compound; space group; method; cell volume per atom [Å³/atom]
TiHf2Nb3C3; R3; r²SCAN; 14.6
IrAl7; Cmmm; GGA-PBEsol; 15.1